First-principles data

Compound, Case, Method, Remark, Zirconium 3d5/2 core-electron binding energy shift (ΔCEBE) from the same level in the substrate [eV], Initial-state component of the Zr 3d5/2 binding energy shift with respect to the substrate line [eV], Screening component of the substrate-referenced zirconium 3d5/2 binding-energy shift [eV]
OH-terminated m-ZrO2(-111) (4.5 bridging OH nm⁻²), "surface Zr atom (bonded to 6 O, and to I of the adsorbate; 1.7 Å below the adsorbate-free surface's top heavy atom) beside reacted HI (split into I (on Zr) and H (on O)), areal coverage of 0.75 per square nanometer", r2SCAN ΔSCF on r2SCAN+rVV10 geometries, "its lab check passed, but had no case like this; other products may be lower; less sure for a transition metal in a compound", 0.03, 0.10, -0.07